Calculated properties

When ScTi2N2 [C2/m, No. 12] is calculated with r²SCAN, the cell volume per atom is 12.2 Å³/atom. When layered perovskite K2SrTa2O7 is calculated with HSE, the calculated minimum direct energy gap is 4.10 eV. When LiLa4NiO8 [Cmmm] is calculated with r²SCAN+U, the calculated minimum direct energy gap is 2.14 eV. When Rb4HgS3 [Cc, No. 9] is calculated with r²SCAN, the E_f is -1.05 eV/atom.